| Compound | Space group | System | Method | Result |
|---|---|---|---|---|
| MgO | Fm-3m | B on Mg's site next to a vacancy of O, charge +3, Cs symmetry | RPBE at r2SCAN's lattice | average distance between the defect B atom and 3 neighboring O atoms 1.414 Å |
| low quartz (silica) | - | B atom occupying a Si lattice site adjacent to a Ga atom occupying a Si lattice site (B_Si–Ga_Si), C1-symmetric defect with net charge -1 | r2SCAN | average distance between the defect B atom and 3 neighboring O atoms 1.447 Å; total spin magnetic moment 1 μB |